{"formula": "InGeBr3", "sg": "R-3", "case": "(10-10) surface, 8.4 Å film", "xc": "HSE06", "computed smallest valence-to-conduction band gap at the same k-point [eV]": 3.035}
{"formula": "tetragonal USbTe", "sg": "P4/nmm, tetragonal", "case": "neutral vacancy on the antimony sublattice, 24-atom supercell", "xc": "LDA", "remark": "doubtful", "net magnetic moment of the simulation cell (spin only) [Bohr magnetons]": 20.05}
{"formula": "PtSSe", "case": "iodine-for-selenium substitution (site 3 of 4) in a sheet, on 1 of 12 sublattice sites", "xc": "PBEsol", "remark": "doubtful", "workfunction [eV]": 4.56}
{"formula": "orthorhombic VNiGe", "sg": "Pnma, orthorhombic", "xc": "PBEsol", "electronic density of states near the Fermi level (within about 0.4 eV) [states/eV per atom]": 0.891}
{"formula": "orthorhombic AgAl3", "sg": "Pmmn, orthorhombic", "case": "(100) surface, thickness t = 7.3 Å", "xc": "vdW-DF-cx", "workfunction [eV]": 3.90}
{"formula": "Mg6Ga2N", "sg": "Fm-3m", "case": "(111) surface, 14.9 Å film", "xc": "r²SCAN+D3(BJ)+SOC", "electronic density of states near the Fermi level (within about 0.2 eV) [states/eV per atom]": 0.429}
{"formula": "tetragonal Pb10Mg2Te3Se6S3", "sg": "I4/mmm, tetragonal", "xc": "r2SCAN", "E_form [eV atom⁻¹]": -0.69}
{"formula": "monoclinic Pd8AuSn2", "sg": "C2/m, monoclinic", "case": "(001) surface, thickness t = 12.1 Å", "xc": "HSE06", "remark": "doubtful: it includes the strain energy of another functional's geometry", "surface energy [J m-2]": 1.34}